Calculated properties

formula  space group  method  result
tetragonal SnPd6Sb  P4/mmm  r2SCAN meta-GGA  states at the Fermi level per eV per atom of its element (Pd 4d) 0.31; states at the Fermi level per eV per atom of its element (Sn 5s) 0.045; states at the Fermi level per eV per atom of its element (Sn 5p) 0.28; states at the Fermi level per eV per atom of its element (Sb 5s) 0.058; states at the Fermi level per eV per atom of its element (Sb 5p) 0.78
orthorhombic Nb2RaF11  Ibam  r2SCAN meta-GGA  states at the Fermi level per eV per atom of its element (Ra 6d) 0.007; states at the Fermi level per eV per atom of its element (Nb 4d) 0.47; states at the Fermi level per eV per atom of its element (F 2p) 0.025
monoclinic Nb3Ta6Te2S3  P21/m  r2SCAN meta-GGA  states at the Fermi level per eV per atom of its element (Ta 5d) 0.52; states at the Fermi level per eV per atom of its element (Nb 4d) 0.75; states at the Fermi level per eV per atom of its element (Te 5s) 0.011; states at the Fermi level per eV per atom of its element (Te 5p) 0.17; states at the Fermi level per eV per atom of its element (S 3p) 0.080
orthorhombic Ga5Ru3Y2  Ibam  r2SCAN meta-GGA  states at the Fermi level per eV per atom of its element (Y 4d) 0.62; states at the Fermi level per eV per atom of its element (Ru 4d) 0.81; states at the Fermi level per eV per atom of its element (Ga 4s) 0.035; states at the Fermi level per eV per atom of its element (Ga 4p) 0.33